Crystal, Case, Theory, Remark, Result
non-crystalline SiO₂ carrying 4.1 Si-CH₃ terminations per nm² of surface, "Al atom (bonded to 2 C and Cl, and to O of the surface) of intact adsorbed AlMe2Cl, at a coverage of 0.69/nm²", HSE06 ΔSCF on r2SCAN+rVV10 geometries, "its lab check passed, but had no case like this; one small patch, and a learned potential made the glass; its calibration, in a metal, may not carry over", "core-level Al 2p3/2 binding energy (from the vacuum level of the adsorbate-free surface, calibrated to one measured line) 78.19 eV"
clean NiAl(110), "surface Al atom (bonded to 6 Ni and 4 Al, and to Se of the adsorbate; level with the adsorbate-free surface's top heavy atom; one of 2 alike) beside reacted H2Se (split into Se (on Al and Ni) and 2 × H (on Ni)), at a coverage of 1.08/nm²", PBEsol ΔSCF on r2SCAN+rVV10 geometries, "its lab check passed, but had no case like this; its calibration, in a metal, may not carry over; other products may be lower", "core-level Al 2p3/2 binding energy (from the Fermi level, calibrated to one measured line) 72.81 eV"
"bare, unpassivated (0001) surface of the α polymorph of Al₂O₃", "surface Al atom (bonded to 3 O, and to S of the adsorbate; 0.3 Å above the adsorbate-free surface's top heavy atom) beside intact adsorbed MeSH, at a coverage of 0.73/nm²", r2SCAN ΔSCF on r2SCAN+rVV10 geometries, "its lab check passed, but had no case like this; its calibration, in a metal, may not carry over", "core-level Al 2p3/2 binding energy (from the vacuum level of the adsorbate-free surface, calibrated to one measured line) 78.41 eV"
gaseous trimethoxoaluminium (Al(OMe)3), "Al atom (bonded to 3 O), isolated gas-phase molecule", r2SCAN ΔSCF on r2SCAN+rVV10 geometries, "its lab check passed, but lacked some of these elements; its calibration, in a metal, may not carry over", "core-level Al 2p3/2 binding energy (from the vacuum level, calibrated to one measured line) 80.25 eV"
gaseous triethylaluminium (AlEt3), "Al atom (bonded to 3 C), isolated molecule", r2SCAN ΔSCF on r2SCAN+rVV10 geometries, "its lab check passed, but lacked some of these elements; its calibration, in a metal, may not carry over", "core-level Al 2p3/2 binding energy (from the vacuum level, calibrated to one measured line) 78.90 eV"
bare amorphous InGaZnO4, "Al atom (in C4H10Al; bonded to 2 C, and to 2 O of the surface) of reacted AlEt3 (split into C4H10Al (on O) and C2H5 (on Ga)), coverage 0.86 per nm²", PBEsol ΔSCF on r2SCAN+rVV10 geometries, "its lab check passed, but had no case like this; one small patch, and a learned potential made the glass; its calibration, in a metal, may not carry over; other products may be lower", "core-level Al 2p3/2 binding energy (from the vacuum level of the adsorbate-free surface, calibrated to one measured line) 78.06 eV"
bare AlN(10-10), "surface Al atom (bonded to 3 N, and to Cl of the adsorbate; 0.1 Å below the adsorbate-free surface's top heavy atom) beside intact adsorbed SiMe3Cl, coverage 1.08 per nm²", r2SCAN ΔSCF on r2SCAN+rVV10 geometries, "its lab check passed, but had no case like this; its calibration, in a metal, may not carry over; at best metastable, as a reacted form is lower", "core-level Al 2p3/2 binding energy (from the vacuum level of the adsorbate-free surface, calibrated to one measured line) 78.23 eV"
bare Al(111), "surface Al atom (bonded to 9 Al, and to C of the adsorbate; 0.1 Å above the adsorbate-free surface's top heavy atom) beside the adsorbed product of the step Mo(CO)6 → Mo(CO)5* + CO*, coverage 0.91 per nm²", r2SCAN ΔSCF on r2SCAN+rVV10 geometries, "its lab check passed, but had no case like this; the product may have lower forms", "core-level Al 2p3/2 binding energy (from the Fermi level, calibrated to one measured line) 72.93 eV; core-level Al 2p3/2 binding-energy shift (relative to the substrate's own line) 0.28 eV; initial-state part of the Al 2p3/2 shift (relative to the substrate's own line) 0.19 eV; final-state (screening) part of the Al 2p3/2 shift (relative to the substrate's own line) 0.09 eV"